First-principles data

Calculations on rhombohedral AgS₂Sc (R-3m) with r2SCANh yield a computed band gap of 2.4 eV.
Calculations on orthorhombic Bi₂Pt₂Zn (Immm) with r²SCAN yield a computed band gap of 0.0 eV.
Calculations on CsMoCl3 (C2/c) with r2SCAN+U+rVV10 yield a computed band gap of 2.8 eV.
Calculations on LiBrO3 (Pnma) with HSE06 yield a computed band gap of 5.8 eV.
With r2SCAN+U, we obtain for rhombohedral Cl₆MoRb₃ (R-3) a computed band gap of 3.9 eV.
Calculations on tetragonal Ni₄Sb₄Ti₃ (I-42m) with r²SCAN yield a computed band gap of 0.7 eV.
Calculations on Tl2SiCl6 (P63mc) with r2SCAN+rVV10 yield a computed band gap of 3.5 eV.
Calculations on tetragonal strontium zirconate (I4/mcm) with DD-r2SCANH with spin-orbit coupling yield a computed band gap of 6.2 eV.
Calculations on monoclinic Br₄Cl₂Mg₃ (C2/m) with HSE06 yield a computed band gap of 6.0 eV.
With HSE06, we obtain for CaSnO3 (Pnma) a computed band gap of 4.3 eV. In experiments on it, the band gap is 4.4 eV (orthorhombic perovskite).
With r2SCAN+U, we obtain for tetragonal CoO₂Rb (P4₂/m) a computed band gap of 1.3 eV.
Calculations on rhombohedral BrClCs₂ (R-3m) with HSE06 yield a computed band gap of 5.8 eV.
With HSE06, we obtain for cubic Ba₂O₆SeSr (Fm-3m) a computed band gap of 4.8 eV.
Calculations on rhombohedral BaO₆Sr₂W (R3) with PBE0 yield a computed band gap of 5.3 eV.
With HSE06, we obtain for orthorhombic Cs₂InKP₂ (Ibam) a computed band gap of 1.6 eV.
Calculations on triclinic C₅H₂NCl₅ (P1) with r2SCAN+D4 yield a computed band gap of 3.3 eV.
Calculations on orthorhombic Cl₃Cs₂IPt (Amm2) with HSE06 yield a computed band gap of 3.1 eV.
Calculations on orthorhombic CsF₆HgIr (Imma) with HSE06 yield a computed band gap of 2.4 eV.
With HSE06, we obtain for orthorhombic NiO₃V (Cmcm) a computed band gap of 3.6 eV.
Calculations on monoclinic B₃O₆Sb (C2) with PBE yield a computed band gap of 4.6 eV.
With r2SCAN+rVV10, we obtain for Rb2CuVS4 (Fddd) a computed band gap of 1.4 eV.
With r²SCAN, we obtain for trigonal BIr₁₀ (P3m1) a computed band gap of 0.0 eV.
With PBE, we obtain for LiBaNbO4 (I-4) a computed band gap of 4.9 eV.
With HSE06, we obtain for monoclinic O₆PbSrTaTl (P2₁) a computed band gap of 3.2 eV.